Simulation summary

Calculations on C2H4O (P2_1/c, no. 14) with r²SCAN+rVV10 yield a distance between the nearest carbon and hydrogen atoms of 1.09 angstrom and a distance between the nearest carbon and oxygen atoms of 1.44 angstrom.
Calculations on RbTiSn2Cl8 (P-1) with r²SCAN+U+rVV10 yield a 300 K effective density of valence-band states NV of 1.6e+20 cm⁻³, an energy separation to the next valence band of the same spin of 0.86 eV and an absolute VBM↑–VBM↓ separation of 0.89 eV.
With r²SCAN+rVV10, we obtain for C16H12CdN2O8 (P2/c) a volume per atom of 10.5 Å³ per atom.
With r²SCAN+rVV10, we obtain for K2PbCl4F2 (C2/m, no. 12) a K 3p orbital occupancy per atom of 6.0, a normalized first moment of the occupied K 3p projected density of states about the VBM of -11.10 eV, a Pb 6s orbital occupancy per atom of 1.1, a normalized first moment of the occupied Pb 6s projected density of states about the VBM of -7.19 eV, a Pb 6p orbital occupancy per atom of 1.0 and a normalized first moment of the occupied Pb 6p projected density of states about the VBM of -3.03 eV.